| Formula | Theory | Remark | log10 of the rate per molecule in s⁻¹ at a co-reactant partial pressure of 100 Pa and 200 °C | log10 of the rate per molecule in s⁻¹ at a co-reactant partial pressure of 100 Pa and 300 °C | log10 of the rate per molecule in s⁻¹ at a co-reactant partial pressure of 100 Pa and 400 °C |
|---|---|---|---|---|---|
| the gas-phase reaction MoCpMe(CO)3 + H2 → MoCpH(CO)3 + CH4 | transition-state theory on r2SCAN-D4//PBE0-D3(BJ) | not checked against measurements; oxidative addition wasn't searched | -15.3 | -11.8 | -9.4 |